Calculated properties

Compound; Symmetry; System; Theory; Result; experiment
TiCoGe; P-62m, #189; -; r2SCAN; "shear modulus 85 GPa; elastic modulus 219 GPa"; -
HfSn2S6; P-31m; -; r²SCAN+rVV10; E_form -0.88 eV atom⁻¹; -
BeSi4O9; C2, #5; -; HSE06 with spin-orbit coupling where it matters, over all directions; CBM effective mass 0.51 m₀; -
Sc4Ir6Al17; P1; no spin; r2SCAN; E_form -0.82 eV atom⁻¹; -
FeNbO4; Pmma, #51; -; r²SCAN+U; "mass per unit volume 4.71 g/cc; E_hull (compound itself excluded from the hull) 86 meV per atom"; -
NaCu2GeSe4; I-42m, #121; -; r²SCAN+rVV10; E_form -0.45 eV atom⁻¹; -
Ti4Au2SiC2; P63/mmc; -; PBEsol; volume per atom 13.5 Å^3/atom; -
ScHfW3C5; Pmn21, #31; -; r2SCAN; "shear modulus 205 GPa; elastic modulus 506 GPa"; -
Ni2TiO4; Fd-3m; -; r²SCAN+U; total magnetic moment per atom 0.57 μB/atom; -
YPaO4; I41/amd, #141; -; r2SCAN; total magnetic moment per atom 0.00 μB/atom; -
hexagonal SrNiO3; -; -; r²SCAN+U; volume per atom 11.9 Å^3/atom; -
alpha-AlAsO4; -; -; r2SCAN; "mass per unit volume 3.34 g/cc; E_hull (compound itself excluded from the hull) -91 meV per atom; crystal binding energy relative to isolated atoms 5.15 eV atom⁻¹"; density 3.25 g/cm³ (trigonal, 298 K)